{"compound": "rhombohedral MgAl2Se4", "space_group": "R-3m, rhombohedral", "system": "V_Se defect", "method": "the study of a defect in DD-RSH-CAM (with r2SCAN+rVV10's lattice and size correction)", "distance of the anion vacancy's deepest level from a band edge, by DD-RSH-CAM [eV]": 1.15, "defect's donor level by DD-RSH-CAM, below the conduction-band bottom [eV]": 1.59}
{"compound": "Ag2HgSiTe3Se", "space_group": "Cm", "system": "Te vacancy", "method": "the study of a defect in DD-RSH-CAM (with r2SCAN+rVV10's lattice and size correction)", "distance of the anion vacancy's deepest level from a band edge, by DD-RSH-CAM [eV]": 0.28, "defect's donor level by DD-RSH-CAM, below the conduction-band bottom [eV]": 0.79}